DFT results

With HSE06, we obtain for a Hf atom (bonded to 6 O at 2.03 to 2.24 Å and 1 Si at 3.08 Å; 2.1 Å from the defect's centre; 1.0 Å into the monoclinic HfO2 from the interface) at an O vacancy (charge 0; 0.6 Å into the amorphous SiO2 from the interface) in a stack of HfO2 (monoclinic, (001) orientation) on SiO2 (amorphous) (remark: one small model of the interface) an intrinsic-atomic-orbital (IAO) charge of Hf (ground state) of 1.51 e.
Calculations on a Hf atom (bonded to 1 H at 2.00 Å and 6 O at 2.06 to 2.28 Å; bonded to the added H; 4.8 Å into the amorphous Hf0.5Zr0.5O2 from the SiO2/Hf0.5Zr0.5O2 interface nearest the channel's upper face) at interstitial H (charge -1; 4.4 Å into the amorphous Hf0.5Zr0.5O2 from the SiO2/Hf0.5Zr0.5O2 interface nearest the channel's lower face) in a stack of Hf0.5Zr0.5O2 on Si(001) with an interfacial SiO2 layer with HSE06 (remark: one small model of the interface; includes a wider rearrangement of the stack) yield an intrinsic-atomic-orbital (IAO) charge of Hf (ground state) of 1.50 e.
With HSE06, we obtain for a Hf atom (bonded to 6 O at 1.92 to 2.41 Å; 2.5 Å from the defect's centre; 0.6 Å into the amorphous HfO2 from the interface) at an O vacancy with added NH (charge +6; 1.6 Å into the amorphous InGaZn4O7 from the interface) in a stack of non-crystalline HfO2 layer over a non-crystalline InGaZn4O7 underlayer (remark: one small model of the interface; includes a wider rearrangement of the stack; an unsure alignment; atoms move off their sites; the passivant doesn't stay bonded at the defect) an intrinsic-atomic-orbital (IAO) charge of Hf (ground state) of 1.48 e.
Calculations on a Hf atom (bonded to 5 O at 1.91 to 2.17 Å; 2.5 Å from the defect's centre; at the SiO2/HfO2 interface nearest the channel's upper face) at an O vacancy (charge 0; 0.9 Å into the amorphous SiO2 from the SiO2/HfO2 interface nearest the channel's upper face) in a stack of HfO2 on Si(001) with an interfacial SiO2 layer with HSE06 (remark: one small model of the interface; includes a wider rearrangement of the stack; its carriers may lie in a trap of the stack's own; atoms move off their sites; a lower structure may be missing) yield an intrinsic-atomic-orbital (IAO) charge of Hf (ground state) of 1.61 e.